DFT-r2SCAN run on a-InZnO (In:Zn = 1:1), O atom (bonded to 2 In and 2 Zn; 3.09 Å from the defect) at an O vacancy holding one H (charge -1; as H on metal; the missing O was bonded to 1 In and 2 Zn; nearest metals Zn at 1.7 Å, In at 1.9 Å, Zn at 2.0 Å, Zn at 3.1 Å and Zn at 3.4 Å) (remark: such values missed their lab check; a learned potential made the glass; it may ionize in a larger cell; metals trap two of the electrons, and in HSE06 such forms are almost never as stable as charge +1) finished: nuclear quadrupole coupling constant C_Q of ¹⁷O = 2.39 MHz, ηQ = 0.66